Simulation summary

At the r²SCAN+rVV10 level, BiGaIn2 (P4/mmm) shows a resistivity times mean free path along worst axis of 12.5 ×10⁻¹⁶ Ω m².
According to r2SCAN, AgYb3O6 (P-1) has an electron mass (at 8° from a) of 18 m_e.